DFT results

PET-MAD-S 1.6 (machine-learned potential) run on Pt2ZrS5Se [P3m1] (remark: doubtful: it includes the strain energy of another functional's geometry) finished: formation energy = -0.9 eV/atom
r2SCAN+rVV10 run on C15 KBi2 finished: formation energy = -0.3 eV/atom